According to r²SCAN, the hexagonal Ca-Pt-Al-Sn compound Ca$_{3}$PtAl$_{3}$Sn$_{2}$ (10$\bar{1}$0) surface [P$\bar{6}$2m] (18.8 Å film) has a γ$_{surf}$ of 0.93 J/m2. At the HISS level, the orthorhombic Mg-La-Pt-Pd compound Mg$_{4}$La$_{2}$PtPd (010) surface [Amm2] (8.5 Å film) (remark: doubtful: it includes the strain energy of another functional's geometry) shows a γ$_{surf}$ of 1.02 J/m2. According to HSE, the orthorhombic Mg1 Pb4 S4 Se1 (100) surface [Imm2] (6.1 Å film) (remark: doubtful: it includes the strain energy of another functional's geometry) has a γ$_{surf}$ of 0.69 J/m2. According to LDA, the (110) surface of SnSi3C2Ge2 [Fmm2] (12.3 Å film) (remark: doubtful: it includes the strain energy of another functional's geometry) has a γ$_{surf}$ of 1.05 J/m2. According to PET-OMat-S (machine-learned potential), the tetragonal Ta-Cu-Zn compound TaCuZn$_{2}$ (110) surface [P4mm] (7.9 Å film) has a γ$_{surf}$ of 1.60 J/m2. At the LDA level, the tetragonal Mg-Zn-Al compound Mg$_{2}$Zn$_{2}$Al (100) surface [P4/mbm] (6.6 Å film) (remark: doubtful: it includes the strain energy of another functional's geometry) shows a γ$_{surf}$ of 1.11 J/m2. At the HSE level, the monoclinic gallium aluminum arsenide Ga$_{2}$AlAs$_{3}$ (100) surface [C2] (6.0 Å film) shows a γ$_{surf}$ of 0.80 J/m2. According to GGA-PBEsol, the tetragonal Nb-Au-Ag compound NbAu$_{2}$Ag (110) surface [P4/mmm] (6.1 Å film) has a γ$_{surf}$ of 1.62 J/m2. According to MACE-MPA-0 (machine-learned potential), the tetragonal Ta-Pt compound TaPt (110) surface [P4/mmm] (5.9 Å film) has a γ$_{surf}$ of 2.45 J/m2. According to r²SCAN, the triclinic cesium tin sulfide CsSnS$_{3}$ (110) surface [P$\bar{1}$] (7.2 Å film) has a γ$_{surf}$ of 0.17 J/m2. At the PBEsol+SOC level, the cubic Ti-Mn-Ru-Al compound TiMnRuAl (110) surface [F$\bar{4}$3m] (4.2 Å film) (remark: doubtful) shows a γ$_{surf}$ of 2.31 J/m2. At the MACE-MPA-0 (machine-learned potential) level, the monoclinic Hf-In compound Hf$_{5}$In$_{2}$ (100) surface [C2/m] (18.9 Å film) shows a γ$_{surf}$ of 1.68 J/m2. According to HSE, the tetragonal Sr-Zr-Pd compound SrZrPd$_{2}$ (110) surface [P4/mmm] (9.6 Å film) (remark: doubtful: it includes the strain energy of another functional's geometry) has a γ$_{surf}$ of 0.81 J/m2. At the HSE level, the cubic palladium phosphide Pd$_{2}$P (311) surface [Fm$\bar{3}$m] (8.5 Å film) (remark: doubtful: it includes the strain energy of another functional's geometry) shows a γ$_{surf}$ of 1.03 J/m2. At the rMS-RPBEl level, the (110) surface of MgYPdAu [F-43m] (4.8 Å film) (remark: doubtful: it includes the strain energy of another functional's geometry) shows a γ$_{surf}$ of 0.92 J/m2. At the r²SCAN level, the monoclinic yttrium hafnium nitride Y$_{2}$Hf$_{2}$N$_{3}$ (001) surface [C2/m] (16.4 Å film) shows a γ$_{surf}$ of 1.80 J/m2.